Computed values

## monoclinic ZnCu2GeSe3Te (Cm)
DFT (PBEsol) results
avg. NN distance at the Ge site (4 neighbors): 2.480 Å

## monoclinic AuAgGeO2 (C2/c)
r2SCAN meta-GGA results
avg. NN distance at the Ge site (4 neighbors): 2.087 Å